DFT results

The ($\mathrm{V_{O}}$ + $\mathrm{Sn_{Hf}}$) complex in monoclinic hafnium dioxide (P2$_{1}$/c) (3-coordinate O site, mean O–Hf bond length 2.08 Å, spin-only moments 1 μB (charge +1) and 0 μB (charge 0)) was studied in HSE06 hybrid DFT (remark: one charge is never the lowest (negative U); such barriers missed their lab check, and real ones can be far lower), where its ΔE$_{b}$ for electron capture, q = +1 (classical, from potential energy curves along the configuration coordinate) equals 0.70 eV and its electron capture barrier from Marcus theory (initial charge state +1) equals 0.47 eV.
Within r²SCAN+rVV10, WF$_{6}$ on a Ge(100)-(2×1) slab whose dimer atoms each carry one H (molecular adsorption, coverage 0.78 nm⁻²) (remark: the gap nearly closes, so it's sensitive to the cell and method) is found to have a smallest interatomic distance between non-bonded adsorbate W and surface H atoms of 3.51 Å and a maximum change in W–F bond length upon adsorption of 0.016 Å.